Cu3Ni2 in P-3m1 | DFT-r2SCAN | theoretical electronic band gap 0.00 eV
monoclinic NpSi<sub>2</sub> in C2/c, No. 15, under biaxial strain of +1.5% in the (001) plane | DFT-PBEsol | theoretical electronic band gap 0.00 eV
tetragonal Pt<sub>2</sub>Pd<sub>3</sub>Cu in P4/mmm, No. 123, +0.8% axial strain in the [100] direction | DFT-HSE06 | theoretical electronic band gap 0.00 eV
orthorhombic IrGe in Pnma, No. 62, under 12 GPa pressure | WC | theoretical electronic band gap 0.00 eV; vs measured: IrGe (B13, MnP type, Pnma) at ambient pressure: band gap = 0 eV (a metal, no gap)
cubic VCo<sub>3</sub> in Pm-3m, No. 221, under biaxial strain of +1% in the (111) plane | DFT-HSE06 | theoretical electronic band gap 0.00 eV
tetragonal VMo<sub>8</sub> in I4/mmm, No. 139 | LDA (VWN) | theoretical electronic band gap 0.00 eV
CsUZrTe5 in Pmma, +1.5% shear strain between [001] and [010] | HISS | theoretical electronic band gap 0.00 eV
Fe5PbAl4 in P4/mmm | DFT (LDA) | theoretical electronic band gap 0.00 eV
cubic K<sub>3</sub>MoO<sub>4</sub> in I-43m, No. 217 | PBEsol+DMFT | theoretical electronic band gap 0.00 eV
monoclinic LuBiH<sub>2</sub>O<sub>2</sub>S<sub>2</sub> in Pm, No. 6 | r2SCAN0 | theoretical electronic band gap 4.01 eV
hexagonal TlPbGeO<sub>3</sub>F in P-6m2, No. 187, under 15 GPa pressure | TM | theoretical electronic band gap 1.25 eV
triclinic C<sub>32</sub>H<sub>16</sub>B<sub>2</sub>Co<sub>2</sub>O<sub>8</sub> in P-1, No. 2 | optB86b-vdW | theoretical electronic band gap 1.58 eV